We ran r²SCAN on B1 Rh3 Sn1 in P4/mbm, tetragonal and found that its formation energy per atom is -0.45 eV per atom. We ran r²SCAN on Cu2 Nb1 O6 V1 in R3, rhombohedral and found that its formation energy per atom is -2.04 eV per atom.